Computed values

Compound & Space group & Method & Result \\
\hline
tetragonal Ca$_2$CuGe$_4$Ru$_3$ & P$\bar{4}$m2 & PBEsol & ω$_{log}$ 14.0 meV; clean-limit London penetration depth 69 nm; intrinsic coherence length ξ$_0$ 1716 nm; λ$_{ep}$⟨(ħω)²⟩ 122 meV² \\
tetragonal CoGa$_6$Ni$_4$ & P4/mmm & r2SCAN & enthalpy of formation -0.31 eV per atom \\